According to r2SCAN on HSE06 geometries, a nitrogen substitutional on oxygen (N_O) in zircon (ZrSiO4) (charge +2, spin 1/2, about C1 symmetry) (remark: a lower, rearranged state exists) has a net spin on all the N atoms of 0.78 electrons, a net spin on all the O atoms of 0.22 electrons, a net spin on all the Si atoms of 0.01 electrons and a net spin on all the Zr atoms of -0.01 electrons.
At the r2SCAN on HSE06 geometries level, N on O's site next to Y on Zr's site in monoclinic ZrO2 in P21/c (charge +1, spin 1/2, on the O site with 3 Zr at a mean 2.09 Å, about C1 symmetry) shows a net spin on all the N atoms of 0.76 electrons, a net spin on all the O atoms of 0.23 electrons, a net spin on all the Y atoms of 0.00 electrons and a net spin on all the Zr atoms of 0.01 electrons.